rhombohedral Be3Zn2SeTe4 (space group #160), -2.25% [11-20] uniaxial strain by PBEsol (remark: without LO-TO splitting) -> maximum zone-center phonon frequency (no LO-TO splitting) 524 cm-1